Task: estimate the r2SCAN meta-GGA result for the point defect Na_Ti in B11 TiAu in P4/nmm, tetragonal (sublattice concentration 1/16).
Answer: energy of substitution 2.50 eV

Q: What does HSE06 hybrid DFT give for the point defect Lu_Y in Y3Sc2Sb3 in P6_3/mcm, hexagonal (sublattice concentration 1/12)?
A: The energy of substitution is 0.29 eV.